First-principles data

| formula | case | theory | remark | quadrupole coupling C_Q of ⁶⁷Zn [MHz] |
|---|---|---|---|---|
| amorphous In-Ga-Zn oxide (In:Ga:Zn = 2:1:3) | Zn atom (bonded to 4 O at 1.88 to 2.14 Å), defect-free, quenched sample 3 | LAK on r²SCAN geometries | such values missed their lab check; a learned potential made the glass | -29.4 |